In experiments on SrSiO3 (C2/c), the formation enthalpy is -1633.9 kJ/mol (298 K). cubic perovskite SrSiO3 was studied in r²SCAN, where its enthalpy of formation equals -2.99 eV/atom.
YNi4Ge (space group Cmmm, #65) was studied in HSE, where its enthalpy of formation equals -0.49 eV/atom.
Zn4Te3Se (space group Cm) was studied in GGA-PBEsol, where its enthalpy of formation equals -0.32 eV/atom.
LaScCu2 (space group Fm-3m) was studied in r²SCAN, where its enthalpy of formation equals -0.11 eV/atom.
Ba2Sr2CuPdO4Se2 (space group I-4m2, #119) was studied in LDA (remark: doubtful: it includes the strain energy of another functional's geometry), where its enthalpy of formation equals -1.96 eV/atom.
Y2NbVO8 (space group I-4) was studied in WC (remark: doubtful: it includes the strain energy of another functional's geometry), where its enthalpy of formation equals -3.25 eV/atom.
BaLaRu2Ge2 (space group P4mm, #99) was studied in LDA (remark: doubtful: it includes the strain energy of another functional's geometry), where its enthalpy of formation equals -0.53 eV/atom.
Within HSE, AuInTe4 (space group C2/m) is found to have an enthalpy of formation of -0.14 eV/atom.